We ran PBEsol on HfAuIn (F-43m) (remark: without LO-TO splitting) and found that its maximum zone-center phonon frequency (no LO-TO splitting) is 163 cm^-1.

We ran HSE12s on antiperovskite AuCa3N (remark: without LO-TO splitting) and found that its maximum zone-center phonon frequency (no LO-TO splitting) is 328 cm^-1.

When HgCdC4N4Se3S (P1) is calculated with MACE-MPA-0 (machine-learned potential) (remark: without LO-TO splitting), the maximum zone-center phonon frequency (no LO-TO splitting) is 2152 cm^-1.

When ZnCu6Ni (P4/mmm) is calculated with PBEsol (remark: without LO-TO splitting), the maximum zone-center phonon frequency (no LO-TO splitting) is 260 cm^-1.